Simulation summary

ZrSrO2S (P4mm) / r²SCAN shifted to the HSE06 gap / n∞: 2.08 / high-frequency dielectric constant: 4.32 / RI at 589 nm: 2.14 / long-wavelength Δn: 0.135 / double refraction for 589 nm light: 0.162 / constringence: 26
ZnTmRbTe3 (Cmcm) / r²SCAN+rVV10 shifted to the HSE06 gap / n∞: 2.55 / high-frequency dielectric constant: 6.48 / RI at 589 nm: 2.81 / long-wavelength Δn: 0.170 / double refraction for 589 nm light: 0.294 / photon energy at which the direct absorption coefficient reaches 1 μm⁻¹: 2.34 eV
PdNiSc2Sb2 (Pm) / r²SCAN shifted to the HSE06 gap with spin–orbit coupling / n∞: 4.06 / high-frequency dielectric constant: 16.5 / RI at 589 nm: 4.63 / long-wavelength Δn: 0.017 / double refraction for 589 nm light: 0.055 / photon energy at which the direct absorption coefficient reaches 1 μm⁻¹: 1.15 eV
pseudo-hollandite Cr5TlS8 / r²SCAN shifted to the HSE06 gap / n∞: 2.98 / high-frequency dielectric constant: 8.87 / RI at 589 nm: 3.43 / long-wavelength Δn: 0.139 / double refraction for 589 nm light: 0.221 / photon energy at which the direct absorption coefficient reaches 1 μm⁻¹: 2.35 eV
FeTb7I12 (R-3) / r²SCAN+rVV10 shifted to the HSE06 gap / n∞: 2.79 / high-frequency dielectric constant: 7.80 / RI at 589 nm: 2.60 / long-wavelength Δn: 0.274 / double refraction for 589 nm light: 0.283 / photon energy at which the direct absorption coefficient reaches 1 μm⁻¹: 0.59 eV
C7H7N3O6 (P-1) / r²SCAN+rVV10 shifted to the HSE06 gap / n∞: 1.80 / high-frequency dielectric constant: 3.23 / RI at 589 nm: 1.88 / long-wavelength Δn: 0.540 / double refraction for 589 nm light: 0.674 / constringence: 12
ordered K1.5Na0.5PtO3 (C2/m) / r²SCAN shifted to the HSE06 gap / n∞: 2.17 / high-frequency dielectric constant: 4.71 / RI at 589 nm: 2.27 / long-wavelength Δn: 0.233 / double refraction for 589 nm light: 0.285 / constringence: 14
2H-MnBaO3 (P63/mmc) / r²SCAN+U shifted to the HSE06 gap / n∞: 2.16 / high-frequency dielectric constant: 4.68 / RI at 589 nm: 2.24 / long-wavelength Δn: 0.232 / double refraction for 589 nm light: 0.276 / constringence: 20
WPtCuO6 (Pc) / r²SCAN shifted to the HSE06 gap / n∞: 2.71 / high-frequency dielectric constant: 7.36 / RI at 589 nm: 3.01 / long-wavelength Δn: 0.207 / double refraction for 589 nm light: 0.323 / photon energy at which the direct absorption coefficient reaches 1 μm⁻¹: 2.34 eV
LaCaNaCl6 (P-31c) / r²SCAN+rVV10 shifted to the HSE06 gap / n∞: 1.67 / high-frequency dielectric constant: 2.78 / RI at 589 nm: 1.69 / long-wavelength Δn: 0.034 / double refraction for 589 nm light: 0.036 / constringence: 45
AlScSr2O5 (Cmc21) / r²SCAN shifted to the HSE06 gap / n∞: 1.82 / high-frequency dielectric constant: 3.31 / RI at 589 nm: 1.85 / long-wavelength Δn: 0.040 / double refraction for 589 nm light: 0.042 / constringence: 48
C14H4N4O2S2 (P21/c) / r²SCAN+rVV10 shifted to the HSE06 gap / n∞: 2.17 / high-frequency dielectric constant: 4.71 / RI at 589 nm: 2.45 / long-wavelength Δn: 0.720 / double refraction for 589 nm light: 0.963 / photon energy at which the direct absorption coefficient reaches 1 μm⁻¹: 2.62 eV
Cs3La2DyS6 (C2/m) / r²SCAN+rVV10 shifted to the HSE06 gap / n∞: 2.15 / high-frequency dielectric constant: 4.62 / RI at 589 nm: 2.25 / long-wavelength Δn: 0.071 / double refraction for 589 nm light: 0.088 / constringence: 15
Ca2AgWO6 (P1) / r²SCAN shifted to the HSE06 gap / n∞: 2.42 / high-frequency dielectric constant: 5.84 / RI at 589 nm: 1.99 / long-wavelength Δn: 0.454 / double refraction for 589 nm light: 1.009 / photon energy at which the direct absorption coefficient reaches 1 μm⁻¹: 1.91 eV
V2Mn3Co3O16 (P1) / r²SCAN+U shifted to the HSE06 gap / n∞: 2.71 / high-frequency dielectric constant: 7.34 / RI at 589 nm: 3.02 / long-wavelength Δn: 0.189 / double refraction for 589 nm light: 0.235 / photon energy at which the direct absorption coefficient reaches 1 μm⁻¹: 2.49 eV
SnPbCa2Cl8 (P2/m) / r²SCAN shifted to the HSE06 gap with spin–orbit coupling / n∞: 1.90 / high-frequency dielectric constant: 3.60 / RI at 589 nm: 1.96 / long-wavelength Δn: 0.039 / double refraction for 589 nm light: 0.042 / constringence: 20